Calculated properties

amorphous H₁₂Si₁₀₈ (a-Si:H, 10 at.% H), reaction Si-Si + NH3 → Si-NH2 + H-Si of one molecule with one Si-Si bond, for a typical Si–Si bond of 2.37 Å, with 4 Si neighbors on the attacked atom and 4 on the leaving atom, whose other bonds make angles of 90°, 96° and 116° with this bond by rev-vdW-DF2 on r²SCAN+rVV10 geometries (remark: not checked against measurements; a learned potential made the glass; other bonds change too; some cells of the glass have a lower form) -> pre-reactive complex energy relative to the separated reactants (free molecule and empty glass) 1.84 eV